Computed values

Task: estimate the r2SCAN with HSE06 band edges result for a Sb_{Sn} center in Ga4 O7 Sn1 (space group Pmn2_1) (remark: further charges may be stable).
Answer: zero-phonon energy for hole capture at a centre of charge 0 2.66 eV, dFC (hole capture, initial charge state 0) 1.50 eV, mean phonon energy ħω for hole capture at q = 0 43 meV, lower bound on the Huang–Rhys factor S for hole capture in charge state 0 34.6, classical barrier height Eb for nonradiative h⁺ capture at q = 0 0.23 eV and Eem (radiative h⁺ capture, initial charge 0) 1.16 eV

Q: What does r2SCAN with HSE06 band edges give for Se on S's site in vysotskite (PdS) (space group P42/m) (in the growth that favours it most)?
A: The defect formation energy at the valence band maximum (q = 0) is 0.11 eV.

Q: What does HSE06 give for the (110) surface of AgAlSeS (space group Cc) (ending in Ag over Se, from the bulk band edges)?
A: The electron affinity (EA) is 3.67 eV.

Task: estimate the r2SCAN result for a neutral V_{Pd} center in Pd3 Ti2 (space group Cmcm) (site 8g at 0.19 0.72 0.25, Pd-rich).
Answer: formation energy E_f 2.05 eV

Task: estimate the r2SCAN result for Hf on Y's site next to N on O's site in cubic Y2O3 (space group Ia-3).
Answer: ΔE relative to the closest pair (lowest found, q = 0, d = 4.97 Å) 0.45 eV and ΔE relative to the closest pair (lowest found, q = 0, d = 5.23 Å) 0.41 eV

Task: estimate the r2SCAN result for the (001) face of Ge1 O6 Te2 (space group P2_1/c) (O-terminated, with Te beneath).
Answer: computed surface electronic gap 3.74 eV

Task: estimate the PBE0 result for La on Al's site next to Y on Al's site in α-Al2O3 (space group R-3c).
Answer: complex binding energy (La_{Al}^{+1} + Y_{Al}^{+1} → (La_{Al}-Y_{Al})^{+2}, positive = bound) 0.37 eV, complex binding energy (La_{Al}^{+1} + Y_{Al}^{0} → (La_{Al}-Y_{Al})^{+1}, positive = bound) 0.33 eV and complex binding energy (La_{Al}^{0} + Y_{Al}^{0} → (La_{Al}-Y_{Al})^{0}, positive = bound) 0.16 eV

Task: estimate the r2SCAN+rVV10 with HSE06 band edges result for a Ca_{i} center in Ca1 P2 Sr2 (space group Ibam) (in the growth that favours it most) (remark: further charges may be stable).
Answer: defect formation energy at the valence band maximum (q = +2) -0.64 eV, defect formation energy at the valence band maximum (q = +1) 1.14 eV and defect formation energy at the valence band maximum (q = 0) 2.98 eV

Task: estimate the r2SCAN result for electron self-trapping in K1 O2 Tl1 (space group R-3m) (remark: no self-trapped carrier was found).
Answer: energy gain of the trapped state over the delocalized state 0.00 eV

Task: estimate the r2SCAN result for the (101) surface of FeAs2 (space group Pnnm) (ending in As over Fe).
Answer: γ_surf 1.39 J/m^2

Task: estimate the r2SCAN result for the (110) face of antiperovskite Ca3AuN (terminated by a half layer of Ca, with CaAuN beneath).
Answer: mean of the two principal surface stresses (tension positive) 1.3 N/m

Q: What does HSE06 give for a Mg_{Cu} center in Cu1 Lu1 S3 Sr1 (space group Cmcm)?
A: The (+1/0) defect level above the top of the valence band is 2.23 eV and the (+1/0) defect level below the bottom of the conduction band is 0.04 eV.

Task: estimate the HSE06 result for a nearest-neighbor Sr_{Hf}–Ta_{Hf} pair in ferroelectric orthorhombic hafnia (remark: some electrons of Sr_Hf–Ta_Hf(-5) may be the host's own; Sr_Hf–Ta_Hf(-5) may not be converged).
Answer: μ_spin(q = -5) 0 μ_B

Q: What does r2SCAN give for the (001) face of ordered Ba0.5Ca0.5O2 (space group P-1) (O-terminated, with Ba beneath, from the bulk band edges)?
A: The VBM depth below vacuum is 4.66 eV.

Q: What does r2SCAN with HSE06 band edges give for a Zn_{Sn} center in chalcopyrite-type zinc tin phosphide (in the growth that favours it most) (remark: further charges may be stable)?
A: The defect formation energy at the valence band maximum (q = -1) is 1.97 eV and the defect formation energy at the valence band maximum (q = -2) is 2.20 eV.

Task: estimate the r2SCAN result for the (110) face of L12 YIn3 (terminated by a half layer of YIn, with 2 In beneath).
Answer: E_vac − EF 3.69 eV

Q: What does r2SCAN with HSE06 band edges give for interstitial H in MgTe2O5 (space group Pbcn) (in the growth that favours it most) (remark: further charges may be stable)?
A: The defect formation energy at the valence band maximum (q = +1) is -0.57 eV and the defect formation energy at the valence band maximum (q = -1) is 3.50 eV.

Q: What does r2SCAN with HSE06 band edges give for Al on B's site in Al3BC3 (space group P63cm) (site 4b at 1/3 2/3 0.26) (remark: further charges may be stable)?
A: The zero-phonon energy for hole capture at a centre of charge -2 is 2.06 eV, the dFC (hole capture, initial charge state -2) is 0.75 eV, the mean phonon energy ħω for hole capture at q = -2 is 80 meV, the classical barrier height Eb for nonradiative h⁺ capture at q = -2 is 0.58 eV, the Eem (radiative h⁺ capture, initial charge -2) is 1.32 eV and the PL band width W(300 K) for hole capture by the -2 state is 0.60 eV.

Q: What does r2SCAN with HSE06 band edges give for a Be_{B} center in Ag2 B1 Ga1 S4 (space group I-4)?
A: The (0/−1) defect level above the top of the valence band is 0.14 eV and the (0/−1) defect level below the bottom of the conduction band is 2.68 eV.

Q: What does HSE06 give for Cu vacancy in CuAlTeS (space group Cc)?
A: The (0/−1) defect level above the top of the valence band is 0.07 eV and the (0/−1) defect level below the bottom of the conduction band is 2.41 eV.

Task: estimate the HSE06 result for an As_{i} center in ferroelectric lithium tantalate (space group R3c).
Answer: (+5/+3) defect level above the top of the valence band 2.69 eV, (+5/+3) defect level below the bottom of the conduction band 2.71 eV, (+3/−1) defect level above the top of the valence band 4.32 eV, (+3/−1) defect level below the bottom of the conduction band 1.09 eV, (−1/−3) defect level above the top of the valence band 4.50 eV and (−1/−3) defect level below the bottom of the conduction band 0.91 eV

Task: estimate the r2SCAN with HSE06 band edges result for N on O's site in KMgP3O9 (space group P-6c2) (site 6k at 0.43 0.28 0.25) (remark: further charges may be stable).
Answer: unpaired-spin count for q = 0 1 and unpaired-spin count for q = -1 0.00

Q: What does HSE06 give for a random alloy of Cd0.875Pb0.125S (space group P63mc) (remark: The cell didn't keep the structure that is given, since its atoms moved up to 1.0 Å from their sites, so its values are those of a distorted form)?
A: The computed bandgap energy is 2.10 eV.

Task: estimate the r2SCAN result for the (001) face of dicalcium cuprate (space group Immm) (O-terminated, with Ca beneath).
Answer: site-projected magnetic moment of the outermost Cu atoms 0.46 μ_B

Q: What does r2SCAN give for the (210) face of Nb1 P1 Zr1 (space group Pnma) (P-terminated, with Zr beneath)?
A: The displacement of surface phosphorus atoms away from the middle of the slab is -0.04 Å.

Q: What does r2SCAN with HSE06 band edges give for Cr on Zr's site in Bi2ZnZrO6 (space group R3)?
A: The unpaired-spin count for q = +2 is 0.00, the unpaired-spin count for q = +1 is 1, the unpaired-spin count for q = 0 is 2, the unpaired-spin count for q = -1 is 3 and the unpaired-spin count for q = -4 is 4.

Q: What does r2SCAN+rVV10 give for the (10-17) surface of SrCaTe2 (space group R-3m) (ending in half a plane of Ca over Te)?
A: The displacement of surface calcium atoms away from the middle of the slab is -0.32 Å.

Task: estimate the HSE06 result for F on O's site in La2ZnTiO6 (space group P21/c) (site 4e at 0.34 0.22 0.04) (remark: further charges may be stable).
Answer: (+1/0) defect level above the top of the valence band 3.82 eV and (+1/0) defect level below the bottom of the conduction band 0.87 eV

Q: What does DD-RSH-CAM give for an As_{Al} center in Al2 As4 Sr3 (space group C2/c) (remark: further charges may be stable)?
A: The (+2/+1) defect level above the top of the valence band is 0.34 eV, the (+2/+1) defect level below the bottom of the conduction band is 1.57 eV, the (+1/0) defect level above the top of the valence band is 0.51 eV, the (+1/0) defect level below the bottom of the conduction band is 1.40 eV, the (0/−2) defect level above the top of the valence band is 1.43 eV and the (0/−2) defect level below the bottom of the conduction band is 0.48 eV.

Q: What does r2SCAN give for interstitial Li diffusion in zincblende zinc(II) selenide (q=+1)?
A: The 3D migration energy barrier Em is 0.48 eV.

Task: estimate the r2SCAN result for a random substitutional alloy of AgCuZnSiS4 (space group Pc).
Answer: average volume per atom 19.3 Å³/atom

Task: estimate the r2SCAN+rVV10 with HSE06 band edges result for Sn on In's site in Na3Tm2InSe6 (space group C2/m) (in the growth that favours it most).
Answer: defect formation energy at the valence band maximum (q = +1) -1.00 eV, defect formation energy at the valence band maximum (q = 0) 0.14 eV and defect formation energy at the valence band maximum (q = -1) 1.40 eV